WC run on ordered InSe₀.₅S₀.₅ (P2/m, monoclinic) (remark: doubtful: it includes the strain energy of another functional's geometry) finished: formation energy = -0.48 eV per atom
DD-r2SCANH run on TiSi3C4 (Pmm2) finished: computed band gap = 2.25 eV
PET-OMat-S (machine-learned potential) run on Ta₃Mo₃Sb₂ (R32, rhombohedral) finished: formation energy = -0.04 eV per atom
PBEsol run on Ta₅TiC₃ (P3m1, trigonal) finished: formation energy = -0.66 eV per atom